| Compound | System | Method | Remark | Result |
|---|---|---|---|---|
| bare Cu(111) slab | reaction HfCpCl3 → Hf(C5H5)Cl2* + Cl* (HfCpCl3 = trichloro(cyclopentadienyl)hafnium) at a full inhibitor layer of acetic acid (bound by AcOH → C2H3O2* + ½ H2; 6.7 per nm²), less one molecule per cell,, surface cell area 1.48 nm² | r2SCAN+rVV10 | not checked against measurements; the inhibitors move aside, over an unknown barrier | reaction energy (from the separated reactants to the adsorbed products) -0.90 eV |
| OH-terminated amorphous HfO₂ (6.7 OH nm⁻²) | reaction [C2H5O]* + Hf(NEtMe)4 → NEtMe* + [C2H5O]Hf(NEtMe)3 (Hf(NEtMe)4 = tetrakis(ethylmethylamido)hafnium) at a full inhibitor layer of ethanol (bound by EtOH + OH* → C2H5O* + H2O; 5.9 per nm²), surface cell area 1.19 nm² | HSE06-D3(BJ)//r2SCAN+rVV10 | not checked against measurements; one patch of a glass that a learned potential made | reaction energy (from the separated reactants to the adsorbed products) -0.32 eV; reaction energy (from the separated reactants to the separated products) 0.37 eV |
| amorphous MoO₃ with an OH density of 4.1 nm⁻², as a model of native Mo oxide | reaction O-H* + MoO2Cl2 → O-MoO2Cl* + HCl at a full inhibitor layer of ethanol (bound by EtOH + OH* → C2H5O* + H2O; 3.4 per nm²), less one molecule per cell,, surface cell area 1.46 nm² | optB88-vdW//r2SCAN+rVV10 | not checked against measurements; one patch of a glass that a learned potential made | reaction energy (from the separated reactants to the adsorbed products) -0.51 eV |
| beta-Si₃N₄ (0001) with 6.0 OH and 6.0 NH groups per nm² | reaction Ru(C6H6)(chd) → Ru(C6H6)* + chd (Ru(C6H6)(chd) = (benzene)(1,3-cyclohexadiene)ruthenium), surface cell area 1.50 nm² | rev-vdW-DF2//r2SCAN+rVV10 | not checked against measurements; the slab has a lower form | reaction energy (from the separated reactants to the adsorbed products) 2.74 eV; reaction energy (from the separated reactants to the separated products) 2.82 eV; desorption energy of the gaseous product 0.08 eV |
| TiN(111), with a full layer of O in the places of the next N, and H on one O in three, carrying the product of O-H* + Ru(tmm)(CO)3 → O-Ru(CO)3(tmm·H)* | reaction Ru(CO)3(tmm·H)* + H2 → RuH(CO)3(tmm·H)* + H* (with that H on an atom that held the fragment), 0.93 nm² cell | rev-vdW-DF2//r2SCAN+rVV10 | not checked against measurements; a product has no bond to the surface, and might desorb; other bonds change too; the precursor's own reaction is doubtful; the reference surface relaxed to a lower form | reaction energy (from the separated reactants to the adsorbed products) -0.34 eV |
| α-cristobalite SiO2(101) with 4.9 single silanols per nm² | reaction O-H* + HfCp(NMe2)3 → O-Hf(NMe2)3* + CpH (with further changes of bonds; HfCp(NMe2)3 = (cyclopentadienyl)tris(dimethylamido)hafnium), 1.63 nm² cell | r2SCAN+rVV10 | not checked against measurements; other bonds change too | reaction energy (from the separated reactants to the separated products) -2.06 eV |
| H-passivated Si(110) with a single H bonded to every outermost Si atom | reaction Ge2H6 → GeH2(GeH3)* + H* (opening one of the surface's Si-Si bonds), surface cell area 1.25 nm² | ωB97M-V//r2SCAN+rVV10 | not checked against measurements; other bonds change too | reaction energy (from the separated reactants to the adsorbed products) 0.49 eV |
| model of the native oxide film on cobalt, wurtzite CoO(0001) with bridging OH at a surface density of 5.7 nm⁻² | reaction [C4H9O3P]H* + MoO2Cl2 → [C4H9O3P]MoOCl2(OH)* at a full inhibitor layer of butylphosphonic acid (bound by BuPO3H2 → PC4H10O3* + H*; 2.8 per nm²), surface cell area 1.40 nm² | optB88-vdW//r2SCAN+rVV10 | not checked against measurements; a chelated product may be lower; its electronic state is in doubt; this method nearly closes the oxide's gap | reaction energy (from the separated reactants to the adsorbed products) -1.20 eV |
| Si0.5Ge0.5(100)-(2×1), with one H on each dimer atom | reaction Ge-H* + Ru(EtCp)2 → Ge-Ru(EtCp)* + EtCpH (Ru(EtCp)2 = bis(ethylcyclopentadienyl)ruthenium), 1.22 nm² cell | HSE06-D3(BJ)//r2SCAN+rVV10 | not checked against measurements; one random arrangement of the alloy | reaction energy (from the separated reactants to the adsorbed products) 0.26 eV; reaction energy (from the separated reactants to the separated products) 1.69 eV; reaction energy (from the separated reactants to the separated products, with the surface annealed) 1.59 eV; desorption energy of the gaseous product 1.44 eV |
| Cu2O(100) with 5.6 bridging OH per nm² (a model of copper's native oxide), carrying the product of O-H* + Mo(MeCp)(CO)2(NO) → O-Mo(CO)2(NO)* + MeCpH | reaction Mo(CO)2(NO)* + H2 → Mo(CO)(NO)(H2)* + CO, surface cell area 1.43 nm² | rev-vdW-DF2//r2SCAN+rVV10 | not checked against measurements; the reference surface relaxed to a lower form; the surface rearranged as it relaxed | reaction energy (from the separated reactants to the adsorbed products) 1.16 eV; reaction energy (from the separated reactants to the separated products) 1.35 eV; desorption energy of the gaseous product 0.19 eV |
| bare W(110) slab | reaction Ta(NtBu)(NMe2)3 → C10H26N4Ta* + H* (by C-H scission; Ta(NtBu)(NMe2)3 = (tert-butylimido)tris(dimethylamido)tantalum) at a full inhibitor layer of aniline (bound by aniline → C6H6N* + ½ H2; 2.7 per nm²), surface cell area 1.48 nm² | optB88-vdW//r2SCAN+rVV10 | not checked against measurements; a product has no bond to the surface, and might desorb; the inhibitors move aside, over an unknown barrier | reaction energy (from the separated reactants to the adsorbed products) -0.40 eV |
| bare Mo(110) slab | reaction MoO2Cl2 → MoO2Cl* + Cl* at a full inhibitor layer of benzenethiol (bound by PhSH → C6H5S* + ½ H2; 2.0 per nm²), less one molecule per cell,, surface cell area 1.54 nm² | rev-vdW-DF2//r2SCAN+rVV10 | not checked against measurements | reaction energy (from the separated reactants to the adsorbed products) -5.13 eV |